Simulation summary

[GGA-PBEsol] Ca23ZnSn4O32 (space group Cmmm): modulus of rigidity (G) = 66 GPa, Young's modulus of elasticity = 165 GPa